Computed values

Crystal, Space group, System, Theory, Result
HfGe4SiN8, R3m, -, LDA, calculated Eg^dir 1.891 eV
RbGeBrI2, Cm, -, PBE, calculated band gap 1.4 eV
SnGeSi, P3m1, -3% uniaxial strain along [11-20], PBEsol, density of electronic states g(E) within roughly 0.2 eV on either side of the Fermi level 0.058 states/eV per atom; strain energy 7.167 meV/atom; tension-positive uniaxial stress -2.972 GPa
BaMn2As2, I4/mmm, no spin, PBEsol, density of electronic states g(E) within roughly 0.4 eV on either side of the Fermi level 1.258 states/eV per atom; ΔE vs. FM start 215.2 meV per Mn atom